According to PET-OMat-S (machine-learned potential), AuCd2Ni (space group R3m, rhombohedral) has an E_f of 0.09 eV per atom.

At the DFT (LDA) level, BaGeSi2Zn (space group I-4m2, tetragonal) (remark: doubtful: it includes the strain energy of another functional's geometry) shows an E_f of -0.26 eV per atom.

According to r²SCAN+rVV10, Cu5Ni (space group P2/m, monoclinic) has an E_f of 0.01 eV per atom.

At the DFT-r2SCAN level, S3SnZn (space group R-3, rhombohedral) shows an E_f of -0.61 eV per atom.

At the r²SCAN+D3(BJ)-ATM level, AgAu2NaSe2 (space group C2/m, monoclinic) shows an E_f of -0.36 eV per atom.

At the PET-OMAD-S (machine-learned potential) level, MoN4Ti3 (space group P-6m2, hexagonal) shows an E_f of -1.50 eV per atom.

At the PET-MAD-S 1.6 (machine-learned potential) level, Tl2ThSnS4 (space group P2/m) shows an E_f of -1.16 eV per atom.

At the DFT-PBEsol level, Ga5Sn (space group Cmmm, orthorhombic) shows an E_f of 0.03 eV per atom.

At the HSE06+D3(BJ) level, BiS2Sc3Te4 (space group R3m, rhombohedral) shows an E_f of -1.28 eV per atom.

According to PBEsol+D3, AgAu2CuIn8 (space group I4/mmm, tetragonal) (remark: doubtful: it includes the strain energy of another functional's geometry) has an E_f of -0.13 eV per atom.

At the DFT-r2SCAN level, ordered K0.5Na1.5S (space group P-4m2, tetragonal) shows an E_f of -1.23 eV per atom.

At the DFT (LDA) level, CaMgSe2 (space group R3m) shows an E_f of -1.62 eV per atom.

At the DFT-HSE06 level, NbO4Sc (space group C2/m, monoclinic) shows an E_f of -3.23 eV per atom.

According to r²SCAN-L, CuHf2NZr (space group P4/mmm, tetragonal) has an E_f of -0.73 eV per atom.

At the SevenNet-0 (machine-learned potential) level, CuHfInRh (space group F-43m, cubic) shows an E_f of -0.49 eV per atom.

At the r²SCAN-L level, HfPdIn (space group P63/mmc) (remark: doubtful: it includes the strain energy of another functional's geometry) shows an E_f of -0.47 eV per atom.

According to r²SCAN+SOC, Sc3C2 (space group P-3m1) has an E_f of -0.66 eV per atom.

At the DFT-PBEsol level, Hf2Ir6C (space group Fm-3m) shows an E_f of -0.65 eV per atom.

At the vdW-DF-C09 level, SrMg4Ge3 (space group P4/mmm) shows an E_f of -0.46 eV per atom.

According to DFT-r2SCAN, KLi2As (space group R-3m) has an E_f of -0.73 eV per atom.

At the LAK level, I4In2Se (space group I4/mmm, tetragonal) shows an E_f of -0.49 eV per atom.

At the DFT-r2SCAN level, TaNi4Cu (space group F-43m) shows an E_f of -0.19 eV per atom.

At the DFT-PBEsol level, Au4S3Se3Zr2 (space group Cm, monoclinic) shows an E_f of -0.66 eV per atom.

At the DFT (LDA) level, GeSi5 (space group Imm2) (remark: doubtful: it includes the strain energy of another functional's geometry) shows an E_f of 0.01 eV per atom.

According to DFT-PBEsol, ordered Ba0.5Sr0.5I2 (space group R-3m, rhombohedral) has an E_f of -1.95 eV per atom.

At the DFT-PBEsol level, AgGa2SbTe2 (space group I-4m2, tetragonal) shows an E_f of -0.17 eV per atom.

According to SCAN+rVV10, AlNbO4 (space group I-4m2, tetragonal) (Imm2 starting structure) has an E_f of -3.13 eV per atom.

According to DFT-PBEsol, Cu2PdY (space group Fm-3m, cubic) has an E_f of -0.31 eV per atom.

According to PET-OMat-S (machine-learned potential), AlNaSe4Si (space group I-4, tetragonal) has an E_f of -0.78 eV per atom.

According to DFT-r2SCAN, Ge2Lu2O7 (space group C2/m, monoclinic) has an E_f of -2.84 eV per atom.

According to DFT-HSE06, Ag2AsF5O (space group Imm2, orthorhombic) has an E_f of -1.60 eV per atom.

According to DFT-PBEsol, IrPY (space group P-62m, hexagonal) has an E_f of -1.20 eV per atom.